LaRhNiAl2 in P4/nmm, (100) surface, 4.3 Å film | HSE06 | theoretical E_gap: 0.0 eV
W2Mo3Se10, substitutional sulfur impurity at the selenium site (site 2 of 5) in a sheet, substitution level 1/20 | r2SCAN (remark: doubtful) | valence band maximum below the vacuum level: 5.5 eV